polar orthorhombic (Pca21) Hf0.5Zr0.5O2 with Ti on 12.5% of the cation sites, (111) film at -2% biaxial strain, one quasi-random Hf14Zr14Ti4O64 cell, lowest unconstrained path found for polarization reversal in 32 formula units by r2SCAN+rVV10 => volume per cation site (TS) 32.18 Å^3, calculated band gap (at the transition state) 3.4 eV
polar orthorhombic (Pca21) HfO2 with Lu on 6.25% of the cation sites and compensating vacancies on 1.56% of the O sites, (111) film at -2% biaxial strain, one quasi-random Hf30Lu2O63 cell, uniform polarization reversal with oxygen crossing the cation planes, through Pbcm by r2SCAN+rVV10 => volume per cation site (TS) 32.06 Å^3, calculated band gap (at the transition state) 3.4 eV
wurtzite Al0.67Sc0.33N with Ca on 8.33% of the cation sites and Si on 8.33% of the cation sites, stress-free, one quasi-random Al24Sc16Si4Ca4N48 cell, lowest unconstrained path found for polarization reversal in 48 formula units by r2SCAN+rVV10 => volume per cation site (TS) 24.04 Å^3, transition-state c/a ratio 1.504, calculated band gap (at the transition state) 2.7 eV
polar orthorhombic (Pca21) HfO2 with Ba on 6.25% of the cation sites and compensating vacancies on 3.12% of the O sites, (111) film at 0% biaxial strain, one quasi-random Hf30Ba2O62 cell, lowest unconstrained path found for polarization reversal in 32 formula units by r2SCAN+rVV10 => volume per cation site (TS) 33.64 Å^3, calculated band gap (at the transition state) 4.5 eV
zinc-blende-type AlN alloyed with Sr and Hf at cation fractions of 12.5% and 12.5%, respectively, relaxed lattice parameters and positions (zero stress), one Al36Sr6Hf6N48 SQS, no configurational averaging by r2SCAN+rVV10 => crystal volume per cation-sublattice site 23.93 Å^3
wurtzite GaN with Gd on 33.3% of the cation sites, (0001) film at 0% biaxial strain, one quasi-random Ga32Gd16N48 cell, lowest unconstrained path found for polarization reversal in 48 formula units by r2SCAN+rVV10 (remark: 4f levels left out) => volume per cation site (TS) 27.50 Å^3, transition-state c/a ratio 1.610, calculated band gap (at the transition state) 1.8 eV
zinc-blende-type AlN alloyed with Zn and Ge at cation fractions of 16.7% and 16.7%, respectively, relaxed lattice parameters and positions (zero stress), one Al32Zn8Ge8N48 SQS, no configurational averaging by r2SCAN+rVV10 => crystal volume per cation-sublattice site 21.41 Å^3
Li and Si co-doped wurtzite AlN (12.5% and 25% of cation sites, respectively), fully relaxed, one Al30Si12Li6N48 SQS, uniform switching through the layered hexagonal (P6_3/mmc) structure by r2SCAN+rVV10 => volume per cation site (TS) 18.91 Å^3, transition-state c/a ratio 1.252, calculated band gap (at the transition state) 2.9 eV
polar orthorhombic (Pca21) Hf0.75Zr0.25O2 with Mg on 3.12% of the cation sites and compensating vacancies on 1.56% of the O sites, stress-free, one quasi-random Hf23Zr8MgO63 cell, lowest unconstrained path found for polarization reversal in 32 formula units by r2SCAN+rVV10 => volume per cation site (TS) 33.06 Å^3, calculated band gap (at the transition state) 4.3 eV
Y/V co-substituted Pca2₁ Hf0.5Zr0.5O2 (Y on 9.38% of cation sites, V on 9.38% of cation sites), relaxed lattice parameters and positions (zero stress), one Hf13Zr13Y3V3O64 SQS, no configurational averaging by r2SCAN+rVV10 (remark: the polar phase is strongly distorted) => crystal volume per cation-sublattice site 34.12 Å^3, mean polar displacement of the anions from their fluorite sites 0.185 Å
Sr and Hf co-doped wurtzite GaN (12.5% and 12.5% of cation sites, respectively), cell relaxed to zero stress, single Ga36Sr6Hf6N48 SQS, lowest-energy polarization inversion path found with no imposed uniformity, 48 f.u. by r2SCAN+rVV10 => volume per cation site (TS) 25.73 Å^3, transition-state c/a ratio 1.590, calculated band gap (at the transition state) 1.4 eV
antipolar Pbca ZrO2 co-doped with 6.25% La and 6.25% Sc on the cation sublattice and charge-compensated by 3.12% vacancies on the O sublattice, relaxed lattice parameters and positions (zero stress), one Zr28La2Sc2O62 SQS, no configurational averaging by r2SCAN+rVV10 => crystal volume per cation-sublattice site 34.19 Å^3
orthorhombic Pca2_1 HfO2 with La and Y on 3.12% and 3.12% of the cation sites and compensating V_O on 1.56% of the O sites, fully relaxed, one Hf30LaYO63 SQS, uniform shift-across (SA) switching path through Pbcm, O passing through the cation planes by r2SCAN+rVV10 => volume per cation site (TS) 32.87 Å^3, calculated band gap (at the transition state) 3.9 eV
polar orthorhombic (Pca21) Hf0.25Zr0.75O2 with Ca on 3.12% of the cation sites and compensating vacancies on 1.56% of the O sites, stress-free, one quasi-random Zr24Hf7CaO63 cell, lowest unconstrained path found for polarization reversal in 32 formula units by r2SCAN+rVV10 => volume per cation site (TS) 33.78 Å^3, calculated band gap (at the transition state) 4.4 eV
ZrO2:(Y,H) in the polar Pca2₁ phase, 3.12% cation-site Y and 1.56% anion-site H, relaxed lattice parameters and positions (zero stress), one Zr31YO63H SQS, no configurational averaging by r2SCAN+rVV10 => crystal volume per cation-sublattice site 34.03 Å^3, mean polar displacement of the anions from their fluorite sites 0.284 Å
ZrO2:(V,N) in the polar Pca2₁ phase, 3.12% cation-site V and 1.56% anion-site N, cell relaxed to zero stress, single Zr31VO63N SQS, lowest-energy polarization inversion path found with no imposed uniformity, 32 f.u. by r2SCAN+rVV10 => volume per cation site (TS) 33.93 Å^3, calculated band gap (at the transition state) 2.7 eV